DFT results

Crystal, Symmetry, Method, Result, lab value
monoclinic As4S4, No. 15, r2SCAN+D4, mass density 3.50 g/cm^3; energy relative to the most stable decomposition products -7 meV atom⁻¹, "As4S4 (realgar, P21/c): density 3.48 g/cm³ (mineral specific gravity)"
tetragonal Mg2NiRhSb2, No. 115, r²SCAN, mass density 6.58 g/cm^3; energy relative to the most stable decomposition products 19 meV atom⁻¹; E_coh 3.60 eV/atom; total DOS at the Fermi energy 0.53 per eV per atom, -
orthorhombic RbAuO2, No. 63, r²SCAN, mass density 6.03 g/cm^3; energy relative to the most stable decomposition products -116 meV atom⁻¹; E_coh 3.35 eV/atom, "density 6.2 g/cm³ (KCuO2 type, X-ray diffraction)"
orthorhombic KLiSc2Te4, No. 63, r2SCAN+rVV10, mass density 4.67 g/cm^3; energy relative to the most stable decomposition products 71 meV atom⁻¹; E_coh 3.99 eV/atom, -
triclinic CdIn30TcSe40S8, No. 1, r2SCAN+rVV10, mass density 5.86 g/cm^3; energy relative to the most stable decomposition products 80 meV atom⁻¹; E_coh 3.36 eV/atom; total DOS at the Fermi energy 0.00 per eV per atom, -
rhombohedral PmAlO3, No. 167, r²SCAN, mass density 6.96 g/cm^3; energy relative to the most stable decomposition products -78 meV atom⁻¹, -
Mg3IrO6, Ia-3, r²SCAN, mass density 5.63 g/cm^3; energy relative to the most stable decomposition products 40 meV atom⁻¹; E_coh 4.98 eV/atom, -
orthorhombic MgInPSe, No. 31, r2SCAN+rVV10, mass density 3.99 g/cm^3; energy relative to the most stable decomposition products 63 meV atom⁻¹; E_coh 3.52 eV/atom, -
triclinic MgV2Si4O10(OH)F, No. 1, r2SCAN+U, mass density 3.10 g/cm^3; energy relative to the most stable decomposition products 8 meV atom⁻¹, -
WONH, P3m1, r2SCAN+rVV10, mass density 9.42 g/cm^3; energy relative to the most stable decomposition products -55 meV atom⁻¹; E_coh 5.80 eV/atom, -
tetragonal Ag2MnGaSe4, No. 82, r2SCAN+rVV10, mass density 5.54 g/cm^3; energy relative to the most stable decomposition products 54 meV atom⁻¹; E_coh 3.43 eV/atom; total DOS at the Fermi energy 0.40 per eV per atom, -
trigonal Hg4CdS5, No. 156, r2SCAN+rVV10, mass density 7.00 g/cm^3; energy relative to the most stable decomposition products 36 meV atom⁻¹; E_coh 2.28 eV/atom, -